DFT results

With r2SCAN, we obtain for an O atom (bonded to 1 In, 1 Ga and 1 Zn; 3.67 Å from the defect) at an O vacancy (charge +2; the missing O was bonded to 2 In, 1 Ga and 1 Zn; nearest metals Ga at 2.2 Å, Zn at 2.4 Å, In at 2.4 Å, In at 3.0 Å and Zn at 3.4 Å) in a-InGaZnO4 (remark: such values missed their lab check; a learned potential made the glass; the sign means little, as η is near 1) a ¹⁷O NMR quadrupolar coupling parameter C_Q of -4.75 MHz and a quadrupole asymmetry parameter η of 0.93.

Calculations on an O atom (bonded to 3 In and 1 Zn; 2.79 Å from the defect) at an O vacancy holding one H (charge +1; as H on metal; the missing O was bonded to 1 In and 3 Zn; nearest metals Zn at 1.9 Å, Zn at 2.0 Å, Zn at 2.2 Å, In at 2.4 Å and Zn at 3.0 Å) in amorphous In-Zn oxide (In:Zn = 1:1) with r2SCAN (remark: such values missed their lab check; a learned potential made the glass; the sign means little, as η is near 1) yield a ¹⁷O NMR quadrupolar coupling parameter C_Q of 2.39 MHz and a quadrupole asymmetry parameter η of 0.98.